- TON-type SiGeO4 with 12 CF2 bridges: PBE-D3 static permittivity 4.40, binding of H2O 20.8 kJ/mol, density 2.74 g/cm³